## ZnSiPSb [Cc]
r2SCAN results
lowest optical-branch frequency at the BZ center (negative for an imaginary mode): 77.15 cm-1

## Ca2 I1 N1 [P63/mmc], +3% biaxial strain in (10-10), no Poisson relaxation
r2SCAN+D3(BJ)-ATM results
lowest optical-branch frequency at the BZ center (negative for an imaginary mode): 46.18 cm-1
average high-frequency dielectric constant: 5.077
polarization-averaged long-wavelength refractive index: 2.253

## scheelite LuNbO4 [I41/a], -0.5% biaxial strain in the (001) plane
PBEsol results
lowest optical-branch frequency at the BZ center (negative for an imaginary mode): 97.13 cm-1
average high-frequency dielectric constant: 5.055
polarization-averaged long-wavelength refractive index: 2.248
signed birefringence (nε − nω): -0.073

## CaY2SnC (calcium yttrium tin carbide) [P4/mmm]
LDA results
lowest optical-branch frequency at the BZ center (negative for an imaginary mode): 98.49 cm-1

## Mg3Ga2O6 [R3m], -2.4% biaxial strain in the (0001) plane
r2SCAN results
lowest optical-branch frequency at the BZ center (negative for an imaginary mode): 62.36 cm-1
average high-frequency dielectric constant: 3.271
polarization-averaged long-wavelength refractive index: 1.808
signed birefringence (nε − nω): -0.037

## Zr-Co-Zn compound ZrCoZn [Cmcm]
MACE-MPA-0 (machine-learned potential) results
lowest optical-branch frequency at the BZ center (negative for an imaginary mode): 116.8 cm-1

## As1 Cd2 P3 Si2 [C2], constrained to the Cd2Ge2AsP3 lattice
PBEsol results
lowest optical-branch frequency at the BZ center (negative for an imaginary mode): 63.10 cm-1

## Ta2NiIrPt2Zn2 [C222], -0.8% biaxial strain in the (001) plane
r2SCAN results
lowest optical-branch frequency at the BZ center (negative for an imaginary mode): 72.16 cm-1

## La2Ni3Ge (lanthanum nickel germanide) [P-6m2], -0.5% isotropic strain within the (0001) plane
HSE06 results
lowest optical-branch frequency at the BZ center (negative for an imaginary mode): 72.67 cm-1

## BaSr3Te4 [Cmmm]
PBEsol results
lowest optical-branch frequency at the BZ center (negative for an imaginary mode): 44.99 cm-1

## aluminum niobate [I41md], +0.75% shear deformation between [001] and [100]
MACE-MPA-0 (machine-learned potential) results
lowest optical-branch frequency at the BZ center (negative for an imaginary mode): 114.9 cm-1

## As3 B4 Ga1 P1 Sb1 [P1], -2.4% [100] uniaxial strain, lateral dimensions fixed
r2SCAN results
lowest optical-branch frequency at the BZ center (negative for an imaginary mode): 151.8 cm-1
average high-frequency dielectric constant: 10.45
polarization-averaged long-wavelength refractive index: 3.232

## Hg4 Mg1 S1 Te4 [I-4m2]
N12 results
lowest optical-branch frequency at the BZ center (negative for an imaginary mode): 10.14 cm-1

## Ge2 N4 Sn1 [Imma]
r2SCAN results
lowest optical-branch frequency at the BZ center (negative for an imaginary mode): 110.0 cm-1
direction-averaged lattice contribution to the thermal conductivity at 300 K: 26.73 W/mK
average lattice thermal conductivity of the isotopically pure crystal at 300 K: 27.87 W/mK

## MgPd3Ag2 [P-3m1]
EAM (force field) results
lowest optical-branch frequency at the BZ center (negative for an imaginary mode): 56.10 cm-1

## La2AlSi2 (lanthanum aluminum silicide) [Immm], constrained to the Y2AlSi2 lattice
PET-OMat-S (machine-learned potential) results
lowest optical-branch frequency at the BZ center (negative for an imaginary mode): 67.75 cm-1

## Ge2 Pb3 Si1 [P3m1]
r2SCAN results
remark: metallic, and in good metals electrons carry most of the heat; the lattice part leaves out scattering by electrons, so may be too high
lowest optical-branch frequency at the BZ center (negative for an imaginary mode): 29.50 cm-1
direction-averaged lattice contribution to the thermal conductivity at 300 K: 19.22 W/mK
phonon thermal conductivity κph in the plane normal to c at 300 K: 19.02 W/mK
lattice thermal conductivity κL along c at 300 K: 19.61 W/mK
average lattice thermal conductivity of the isotopically pure crystal at 300 K: 19.84 W/mK

## In4NP2As [P3m1], on the lattice of In4NP2Sb
HSE06 results
lowest optical-branch frequency at the BZ center (negative for an imaginary mode): 43.25 cm-1

## MgHg4S4Se [R3m], +1.6% biaxial strain in the (0001) plane
PBEsol results
lowest optical-branch frequency at the BZ center (negative for an imaginary mode): 19.24 cm-1

## C11b Ti2Pd, -4.5% isotropic strain within the (100) plane
HSE06 results
lowest optical-branch frequency at the BZ center (negative for an imaginary mode): 160.1 cm-1

## Al2TaC3 (aluminum tantalum carbide) [P-3m1]
PET-OMat-S (machine-learned potential) results
lowest optical-branch frequency at the BZ center (negative for an imaginary mode): 55.06 cm-1

## Ba2PtH4 (barium platinum hydride) [I4/mmm]
r2SCAN results
lowest optical-branch frequency at the BZ center (negative for an imaginary mode): 60.85 cm-1

## Cd2 Hg3 S1 Te4 [Cm], uniaxial strain ε = -0.8% along [010]
PBEsol results
lowest optical-branch frequency at the BZ center (negative for an imaginary mode): 19.48 cm-1

## Al1 As3 In3 Sb1 [R3m]
PBEsol results
lowest optical-branch frequency at the BZ center (negative for an imaginary mode): 30.99 cm-1
direction-averaged lattice contribution to the thermal conductivity at 300 K: 9.151 W/mK
phonon thermal conductivity κph in the plane normal to c at 300 K: 10.65 W/mK
average lattice thermal conductivity of the isotopically pure crystal at 300 K: 9.171 W/mK